Computed values

compound	space group	system	functional	remark	result
GeSe	Pmma	-	rev-vdW-DF2	-	density of states within about 0.2 eV of the Fermi level 0.150 states/eV per atom; mean Fermi velocity 4.983 10⁵ m/s
TaMoSi	P-62m	-	GGA-PBEsol	-	density of states within about 0.2 eV of the Fermi level 0.354 states/eV per atom
Pt3Ag5	R-3m	-	r²SCAN	doubtful	density of states within about 0.2 eV of the Fermi level 0.342 states/eV per atom
Ni3In	Pm-3m	+1.8% [110]/[001] shear strain	r²SCAN	-	density of states within about 0.2 eV of the Fermi level 0.690 states/eV per atom; mean Fermi velocity 2.969 10⁵ m/s; spin polarisation near the Fermi level -64.11 %; largest spin moment on one atom 0.355 μB; energy relative to the unstrained cell 1.446 meV/atom; shear stress 2.013 GPa
PtPd3P	C2/m	-	r²SCAN	-	density of states within about 0.2 eV of the Fermi level 0.405 states/eV per atom
TiCrIr6	P-6m2	-	TPSS	-	density of states within about 0.2 eV of the Fermi level 0.526 states/eV per atom
Ni3O	P6322	with the lattice vectors of Ni3N	DFT-LDA	-	density of states within about 0.2 eV of the Fermi level 1.320 states/eV per atom; largest spin moment on one atom 0.000 μB
Pt7In	Fm-3m	-	PBEsol+SOC	doubtful	density of states within about 0.2 eV of the Fermi level 1.035 states/eV per atom
HfPdCu	I4mm	biaxially strained by -1.5% in the (110) plane, cell otherwise fixed	GGA-PBEsol	-	density of states within about 0.2 eV of the Fermi level 0.392 states/eV per atom; mean Fermi velocity 4.971 10⁵ m/s; energy relative to the unstrained cell 9.898 meV/atom; mean in-plane stress, positive in tension -7.050 GPa
Fr2AgF6	Fm-3m	-	r²SCAN	doubtful: the average over energy may be far from the value at the Fermi level itself, and can even change the other way	density of states within about 0.2 eV of the Fermi level 1.141 states/eV per atom
TiTaRe2Mo2	Imm2	pressurized to 10 GPa	LAK	-	density of states within about 0.2 eV of the Fermi level 0.951 states/eV per atom
PdNb2Se6	C2/m	biaxially strained by +1.5% in the (100) plane, cell otherwise fixed	OFR2	-	density of states within about 0.2 eV of the Fermi level 0.571 states/eV per atom